Calculated properties

With r2SCAN+U+rVV10, we obtain for Rb2VCl5F (I4mm) a first-neighbor distance r(V–F) of 1.77 Å, a first-neighbor distance r(V–Cl) of 2.28 Å and a first-neighbor distance r(Rb–Cl) of 3.40 Å.